Computed values

Compound  Space group  System  experimental value  Functional  Remark  Result
tetragonal Cu2SnGeP4  I-4  -  -  vdW-DF3-opt1  -  D(E) averaged from about 0.2 eV below to about 0.2 eV above EF 0.485 states/eV per atom
Ta4NiCo  I422  +1% uniaxial strain along [001]  -  DFT (r2SCAN)  -  D(E) averaged from about 0.2 eV below to about 0.2 eV above EF 0.894 states/eV per atom
cubic Ti3W5  Im-3m  -  -  DFT (r2SCAN)  -  D(E) averaged from about 0.2 eV below to about 0.2 eV above EF 1.260 states/eV per atom; Hill shear modulus 60.84 GPa; modulus of elasticity (Hill average) 167.7 GPa; stiffness matrix element C11 308.4 GPa; stiffness matrix element C12 190.0 GPa; stiffness matrix element C44 61.95 GPa
tetragonal MnSn2  P4/mmm  -  MnSn2 (I4/mcm): ordered moment = 2.33 μB (for Mn)  r2SCAN+SOC  not the ground state  D(E) averaged from about 0.2 eV below to about 0.2 eV above EF 0.497 states/eV per atom; maximum site-projected spin moment 3.864 Bohr magnetons; maximum absolute site-resolved orbital moment m_orb 0.026 Bohr magnetons
cubic Y6Al2N  Fm-3m  -  -  optB88-vdW  -  D(E) averaged from about 0.2 eV below to about 0.2 eV above EF 0.741 states/eV per atom
ZrTiGeSi3  C2  -  -  r2SCAN-L  -  D(E) averaged from about 0.2 eV below to about 0.2 eV above EF 0.350 states/eV per atom
Sc2SbSe  P4/mmm  -  -  DFT (PBEsol)  -  D(E) averaged from about 0.2 eV below to about 0.2 eV above EF 0.454 states/eV per atom; Fermi velocity averaged over the Fermi surface 5.523 10⁵ m/s; Hill shear modulus 45.08 GPa; modulus of elasticity (Hill average) 113.5 GPa; stiffness matrix element C11 133.0 GPa; stiffness matrix element C12 78.84 GPa
tetragonal Pt2Ge  I4/mmm  -  -  HSEsol  -  D(E) averaged from about 0.2 eV below to about 0.2 eV above EF 0.215 states/eV per atom; Fermi velocity averaged over the Fermi surface 12.53 10⁵ m/s
tetragonal HfPS  P4/nmm  -  -  DFT (LDA)  -  D(E) averaged from about 0.2 eV below to about 0.2 eV above EF 0.275 states/eV per atom
rhombohedral CaLaZr2O6  R32  same cell size and shape as CaLaTi2O6  -  HSE12s+SOC  -  D(E) averaged from about 0.2 eV below to about 0.2 eV above EF 0.281 states/eV per atom
orthorhombic ZrRh  Pnma  same cell size and shape as ZrAl  -  DFT (LDA)  -  D(E) averaged from about 0.2 eV below to about 0.2 eV above EF 0.656 states/eV per atom
monoclinic YScZn4  C2/m  same cell size and shape as YScAg4  -  DFT (r2SCAN)  -  D(E) averaged from about 0.2 eV below to about 0.2 eV above EF 0.662 states/eV per atom
tetragonal Hf3Ru2Ni  P4/mmm  same cell size and shape as Hf3Ru2Ir  -  DFT (PBEsol)  -  D(E) averaged from about 0.2 eV below to about 0.2 eV above EF 0.723 states/eV per atom; Drude ħω_p (rms average over x, y and z) 4.397 eV; unscreened plasma energy in the basal plane 4.253 eV; ωp ∥ c 4.673 eV; bulk resistivity × MFP, directional mean 10.81 10⁻¹⁶ Ω m²; bulk resistivity × MFP, basal plane 12.10 10⁻¹⁶ Ω m²
rhombohedral La2Rh3Ge  R-3m  -1.5% (0001) biaxial strain  -  vdW-DF3-opt2  -  D(E) averaged from about 0.2 eV below to about 0.2 eV above EF 0.549 states/eV per atom; energy difference ΔE with respect to the unstrained lattice 5.779 meV atom⁻¹; direction-averaged in-plane stress σip (positive for tension) -3.211 GPa
Ru2IrAg  Pmmm  -  -  vdW-DF3-opt2  -  D(E) averaged from about 0.2 eV below to about 0.2 eV above EF 1.165 states/eV per atom; Fermi velocity averaged over the Fermi surface 3.449 10⁵ m/s
orthorhombic Zr2NbCo2  Immm  +3.6% (001) biaxial strain  -  DFT (PBEsol)  -  D(E) averaged from about 0.2 eV below to about 0.2 eV above EF 0.885 states/eV per atom; energy difference ΔE with respect to the unstrained lattice 35.69 meV atom⁻¹; direction-averaged in-plane stress σip (positive for tension) 9.366 GPa
monoclinic Zr2S3Te  Pm  -  -  rev-vdW-DF2  -  D(E) averaged from about 0.2 eV below to about 0.2 eV above EF 0.092 states/eV per atom
tetragonal Ba2Ga  I4/mmm  -  -  vdW-DF2  -  D(E) averaged from about 0.2 eV below to about 0.2 eV above EF 0.808 states/eV per atom; Fermi velocity averaged over the Fermi surface 4.395 10⁵ m/s
rhombohedral Lu2AsBi  R-3m  (0001)-plane biaxial strain: +2.4%, cell clamped out of plane  -  PBEsol+D3  -  D(E) averaged from about 0.2 eV below to about 0.2 eV above EF 0.167 states/eV per atom; Fermi velocity averaged over the Fermi surface 6.658 10⁵ m/s
2H-NbS2  -  (0001)-plane biaxial strain: +2.4%, cell clamped out of plane  -  LDA (VWN)+SOC  -  D(E) averaged from about 0.2 eV below to about 0.2 eV above EF 1.004 states/eV per atom
hexagonal MoAl  P63/mmc  same cell size and shape as TaAl  -  DFT (r2SCAN)  -  D(E) averaged from about 0.2 eV below to about 0.2 eV above EF 0.683 states/eV per atom; Fermi velocity averaged over the Fermi surface 5.646 10⁵ m/s
B1 HfN  -  uniaxially strained by +2.4% along [111], zero transverse strain  -  hybrid DFT (HSE06)  -  D(E) averaged from about 0.2 eV below to about 0.2 eV above EF 0.265 states/eV per atom; Fermi velocity averaged over the Fermi surface 12.10 10⁵ m/s; energy difference ΔE with respect to the unstrained lattice 8.438 meV atom⁻¹; axial stress under uniaxial loading (tensile positive) 9.900 GPa
rhombohedral Au2SnSb  R-3m  -0.75% (11-20) biaxial strain  -  r2SCAN+rVV10  -  D(E) averaged from about 0.2 eV below to about 0.2 eV above EF 0.437 states/eV per atom; Fermi velocity averaged over the Fermi surface 10.62 10⁵ m/s; energy difference ΔE with respect to the unstrained lattice 0.843 meV atom⁻¹; direction-averaged in-plane stress σip (positive for tension) -0.839 GPa
rhombohedral YSnN2  R-3m  -  -  DFT (r2SCAN)  -  D(E) averaged from about 0.2 eV below to about 0.2 eV above EF 0.755 states/eV per atom; Fermi velocity averaged over the Fermi surface 2.766 10⁵ m/s
orthorhombic Ti5Pd  Cmmm  under uniaxial strain of +2% in the [100] direction  -  DFT (LDA)  -  D(E) averaged from about 0.2 eV below to about 0.2 eV above EF 1.489 states/eV per atom
NbO-type WN  -  +2% (001) biaxial strain  -  LAK  -  D(E) averaged from about 0.2 eV below to about 0.2 eV above EF 0.247 states/eV per atom; energy difference ΔE with respect to the unstrained lattice 22.73 meV atom⁻¹; direction-averaged in-plane stress σip (positive for tension) 15.35 GPa
In3Te4  R-3m  -  -  BEEF-vdW  -  D(E) averaged from about 0.2 eV below to about 0.2 eV above EF 0.243 states/eV per atom
tetragonal SrRuP  P4/nmm  -  -  DFT (LDA)  -  D(E) averaged from about 0.2 eV below to about 0.2 eV above EF 0.555 states/eV per atom
Mg4RhZn  P4/mmm  -  -  DFT (r2SCAN)  -  D(E) averaged from about 0.2 eV below to about 0.2 eV above EF 0.301 states/eV per atom; unscreened plasma energy in the basal plane 5.766 eV; bulk resistivity × MFP, directional mean 15.24 10⁻¹⁶ Ω m²; bulk resistivity × MFP, basal plane 15.87 10⁻¹⁶ Ω m²; ρλ along the c-axis 14.12 10⁻¹⁶ Ω m²
hexagonal close-packed Al  -  under uniaxial strain of -1.6% in the [0001] direction  -  DFT (PBEsol)  -  D(E) averaged from about 0.2 eV below to about 0.2 eV above EF 0.409 states/eV per atom; Fermi velocity averaged over the Fermi surface 14.99 10⁵ m/s; axial stress under uniaxial loading (tensile positive) -2.064 GPa
Ti2NbGe6  C222  -  -  r2SCAN+SOC  -  D(E) averaged from about 0.2 eV below to about 0.2 eV above EF 0.329 states/eV per atom
tetragonal YNi2Si2  I4/mmm  +2% (110) biaxial strain  -  DFT (r2SCAN)  -  D(E) averaged from about 0.2 eV below to about 0.2 eV above EF 0.627 states/eV per atom; energy difference ΔE with respect to the unstrained lattice 8.977 meV atom⁻¹; direction-averaged in-plane stress σip (positive for tension) 4.533 GPa